compound  space group  case  functional  calculated band gap with spin-orbit coupling [eV]
AuAlTe2  Ibam  temperature: 300, carriers: electrons, doping: 19  r2SCAN's bands with HSE06's correction to the gap (with spin-orbit coupling)  1.45
trigonal CaHfBr6  P-31m  -  derived from HSE06 and from r2SCAN's bands with HSE06's correction to the gap (with spin-orbit coupling)  3.71